Calculations on KBr (R3m) with MS0 yield a theoretical energy gap of 5.1 eV. In experiments on KBr (phase not stated), the band gap is 7.4 eV (from Wannier series limit, n=1 and 2 lines, optical exciton series).

With GGA-PBEsol, we obtain for the neutral C interstitial (C(i)) in ZnIr2Sn2 (P-3m1, No. 164) (calculated in a cell of 30 atoms) a density of states N(E) averaged over approximately E_F ± 0.4 eV of 0.314 states/eV per atom.